DFT results

| Crystal | Symmetry | System | Method | Remark | Distance from the Na atom to its nearest neighbour, As (charge +1) [Å] | Displacement of the Na atom from the lattice site (charge +1) [Å] |
|---|---|---|---|---|---|---|
| InAl₃As₄ | #215 | Na-for-In substitution (Na(In)), ordered phase of the alloy | HSE06 | this charge state isn't settled | 2.78 | 0.07 |